DFT results

Experimentally, ZnMoO4 (P2/c) has a band gap of 3.22 eV (wolframite). DSH gives monoclinic zinc molybdenum oxide a computed max. energy gap near EF of 4.283 eV and a computed electronic gap between occupied and empty levels of 4.283 eV.
LDA predicts that the point defect V_Hf^{0} in tetragonal HfRh2Ga [I4/mmm] (vs. pure elements, 32 atoms/cell) (remark: doubtful: it includes the strain energy of another functional's geometry) has an E_f of 4.22 eV.
PET-MAD-S 1.6 (machine-learned potential) predicts that CaPd6In6 [Immm] has a K0 of 92 GPa.
EAM (force field) gives Co3Pt2Cu7 [P2/m] a transverse wave speed cT in a polycrystalline solid of 2.182 km/s and a Debye temperature (elastic) of 321.7 K.
rev-vdW-DF2 gives monoclinic CaSe2O5 (calcium pyroselenite) [C2/c] a computed electronic band gap of 3.70 eV.
r2SCAN+D3(BJ)-ATM predicts that Nb2Te3 [P21/m] (remark: doubtful: it includes the strain energy of another functional's geometry) has a ΔEf of -0.53 eV atom⁻¹.
HSE06 predicts that monoclinic Cd3AlGa2Bi3Te3 [Cm] has an energy relative to the composition-weighted average of CdAlBiTe and CdGaBiTe in their R3m forms of 1.242 meV atom⁻¹.
r2SCAN gives orthorhombic Cd4ZnS4Se [Imm2] a unit-cell parameter a of 4.105 Å, a cell length b of 4.105 Å and a length of lattice vector c of 29.38 Å.
r2SCAN gives Au substituting for Zn (site 1 of 2) in Cd2Zn3Se5 [I-4m2] (1 in 9) a unit-cell parameter a of 4.161 Å, a length of lattice vector c of 29.14 Å, a mean dopant-site bond length (CN = 4) of 2.578 Å and an atomic volume change ΔΩ/Ω0 of 0.757 %.
HSE06 predicts that the point defect N_O (site 2 of 3) in monoclinic Bi3GaO6 [P21/c] (sublattice concentration 1/24) (remark: doubtful) has a computed max. energy gap near EF of 1.473 eV.
In the lab, undoped ZrSiO4 (body-centred tetragonal, I41/amd) shows a band gap of 6.5 eV (approximate). HSE06 gives the point defect As_Si in zircon (ZrSiO4) (sublattice concentration 1/6) a computed max. energy gap near EF of 3.350 eV, a computed electronic gap between occupied and empty levels of 0.869 eV, a total magnetic moment per cell of 0.999 Bohr magnetons and a largest on-site spin moment of 0.205 Bohr magnetons.
PBEsol gives the (100) surface of GdMn2Si2 [I4/mmm] (3.9 Å film) a net magnetic moment μ of 2.53 μ_B/atom.
r2SCAN+D3(BJ)-ATM gives LaYSc2O6 [Pmn21] a ΔEf of -3.89 eV atom⁻¹.
rMS-RPBEl gives the point defect Se_S in orthorhombic CoAsS (cobalt arsenide sulfide) [Pmn21] (sublattice concentration 1/8) (remark: doubtful: it includes the strain energy of another functional's geometry) a ΔE_sub of 0.27 eV.
LDA predicts that the point defect In_Mg in orthorhombic CaMgCu [Pbcm] (sublattice concentration 1/8) (remark: doubtful: it includes the strain energy of another functional's geometry) has a ΔE_sub of -0.80 eV.
Experimentally, VPt3 (phase not stated) has an ordered moment of 1 μB (for V, 1.7 K, atomically ordered). PBEsol+SOC gives L12 VPt3 a density of states N(E) averaged over approximately EF ± 0.4 eV of 1.028 states/eV per atom, a largest on-site spin moment of 1.378 Bohr magnetons and a maximum absolute site-resolved orbital moment m_orb of 0.033 Bohr magnetons.
r2SCAN predicts that the point defect S_Te (site 3 of 3) in trigonal Pb5CdSe3Te3 [P3m1] (sublattice concentration 1/12) has a unit-cell parameter a of 4.418 Å, a length of lattice vector c of 21.65 Å, a mean dopant-site bond length (CN = 6) of 3.066 Å and an atomic volume change ΔΩ/Ω0 of -1.079 %.
PBEsol predicts that tetragonal Nb5W4 [I4/mmm] has a density of states N(E) averaged over approximately EF ± 0.4 eV of 0.749 states/eV per atom.
rev-vdW-DF2 predicts that orthorhombic SrCa2In2Ge(010) surface [Cmcm] (5.8 Å thick film) (remark: doubtful: it includes the strain energy of another functional's geometry) has a surface energy of 0.51 J/m2.
PBEsol predicts that hexagonal NbCoP(10-10) surface [P-62m] (5.2 Å thick film) has a density of states N(E) averaged over approximately EF ± 0.2 eV of 1.345 states/eV per atom.
PBEsol gives tetragonal Mn8Si [I4/mmm] a ΔEf of -0.14 eV atom⁻¹.
r2SCAN gives the point defect Ce_Ti in C15 TiCo2 (sublattice concentration 1/8) a unit-cell parameter a of 6.646 Å, a mean dopant-site bond length (CN = 16) of 2.877 Å and an atomic volume change ΔΩ/Ω0 of 3.123 %.
HSE06 predicts that the point defect Zr_Cu in tetragonal BaCu2O2 [I41/amd] (sublattice concentration 1/12) (remark: doubtful: a hybrid seldom loses a moment, so this one has probably kept a false state from its start) has a computed max. energy gap near EF of 1.286 eV, a computed electronic gap between occupied and empty levels of 0.000 eV, a total magnetic moment per cell of 0.000 Bohr magnetons and a largest on-site spin moment of 0.093 Bohr magnetons.
r2SCAN predicts that orthorhombic Nb2VW9 [Immm] has a mass per unit volume of 16.40 g/cm3, a mean nearest-neighbour (NN) spacing of 2.724 Å, a unit-cell parameter a of 4.488 Å, a cell length b of 6.347 Å, a length of lattice vector c of 13.45 Å and a mean interatomic distance between vanadium and its 8 nearest neighbouring atoms of 2.724 Å.